First-principles data

Within DFT-r2SCAN, O_Cl (site 2 of 2) in Rb₄AuICl₂ (P2/m) (1-in-8 replacement) is found to have a theoretical HOMO-LUMO energy gap ΔE_HL of 1.565 eV.